{"compound": "VNiSi", "space_group": "F-43m", "system": "+4.5% biaxial strain in the (111) plane", "method": "PBEsol", "remark": "doubtful", "E_strain [meV atom⁻¹]": 50.94}
{"compound": "monoclinic ordered Mg0.4Zn0.6O", "space_group": "Cm", "system": "under biaxial strain of -1.5% in the (001) plane", "method": "rigid-ion Morse (force field)", "E_strain [meV atom⁻¹]": 1.928, "mean in-plane normal stress in the tension-positive convention [GPa]": -1.778}
{"compound": "orthorhombic CoCuSi2", "space_group": "Pmc2_1", "system": "under biaxial strain of +0.75% in the (001) plane", "method": "PET-OMAD-S (machine-learned potential)", "E_strain [meV atom⁻¹]": 0.862, "mean in-plane normal stress in the tension-positive convention [GPa]": 1.509}
{"compound": "rhombohedral In4Ga3PAs6", "space_group": "R3m", "system": "-1.5% axial strain along [0001] at fixed cross-section", "method": "r2SCAN", "E_strain [meV atom⁻¹]": 2.561, "uniaxial normal stress (compression negative) [GPa]": -2.080}
{"compound": "orthorhombic MgHg3ZnTe5", "space_group": "Imm2", "system": "under biaxial strain of +0.75% in the (100) plane", "method": "PET-OMAD-S (machine-learned potential)", "E_strain [meV atom⁻¹]": 0.743, "mean in-plane normal stress in the tension-positive convention [GPa]": 0.480}
{"compound": "orthorhombic ScGaO3", "space_group": "Pnma", "system": "uniaxial [001] strain of +0.75%", "method": "PBE", "E_strain [meV atom⁻¹]": 0.403, "uniaxial normal stress (compression negative) [GPa]": 1.774}
{"compound": "TiO2", "space_group": "P6222", "system": "-1.5% biaxial strain in the (11-20) plane", "method": "GFN1-xTB (tight binding)", "E_strain [meV atom⁻¹]": 1.926, "mean in-plane normal stress in the tension-positive convention [GPa]": -1.190}
{"compound": "trigonal In3GaSe3S", "space_group": "P3m1", "system": "under biaxial strain of +1.6% in the (0001) plane", "method": "PET-OMAD-S+D3(BJ) (machine-learned potential)", "E_strain [meV atom⁻¹]": 3.570, "mean in-plane normal stress in the tension-positive convention [GPa]": 1.365}
{"compound": "cubic SrTiO3", "system": "under biaxial strain of +2% in the (001) plane", "method": "r2SCAN", "E_strain [meV atom⁻¹]": 10.72, "mean in-plane normal stress in the tension-positive convention [GPa]": 7.184}
{"compound": "tetragonal ordered W0.75Mo0.25O3", "space_group": "P4/mmm", "system": "under biaxial strain of -1.2% in the (110) plane", "method": "r2SCAN", "E_strain [meV atom⁻¹]": 6.108, "mean in-plane normal stress in the tension-positive convention [GPa]": -5.738}
{"compound": "trigonal ordered In0.75Ga0.25N", "space_group": "P3m1", "system": "under biaxial strain of +0.5% in the (0001) plane", "method": "PBEsol", "E_strain [meV atom⁻¹]": 0.517, "mean in-plane normal stress in the tension-positive convention [GPa]": 1.299}
{"compound": "hexagonal GeSb4Te7", "space_group": "P-3m1", "system": "+1.5% biaxial strain in the (0001) plane", "method": "rev-vdW-DF2", "E_strain [meV atom⁻¹]": 2.874, "mean in-plane normal stress in the tension-positive convention [GPa]": 0.978}
{"compound": "HgZnSe2", "space_group": "P3m1", "system": "-1.6% biaxial strain in the (10-10) plane", "method": "PBEsol", "E_strain [meV atom⁻¹]": 3.596, "mean in-plane normal stress in the tension-positive convention [GPa]": -1.365}
{"compound": "tetragonal ordered Hg0.5Zn0.5Te", "space_group": "P-4m2", "system": "uniaxial [110] strain of -0.75%", "method": "PBEsol", "E_strain [meV atom⁻¹]": 0.177, "uniaxial normal stress (compression negative) [GPa]": -0.228}
{"compound": "10H-SiC", "space_group": "P3m1", "system": "+3.6% uniaxial strain along [1-100], other dimensions held", "method": "r2SCAN", "remark": "doubtful", "E_strain [meV atom⁻¹]": 20.74}
{"compound": "rhombohedral ordered PbSe0.2Te0.8", "space_group": "R-3m", "system": "uniaxial [11-20] strain of -1.5%", "method": "PBEsol", "E_strain [meV atom⁻¹]": 1.155, "uniaxial normal stress (compression negative) [GPa]": -0.753}